Compound	Symmetry	Functional	Computed band gap [eV]
Tl2O	#166	HSE06, corrected for spin-orbit coupling	1.06
WCl4	#12	PBE+D3	0.16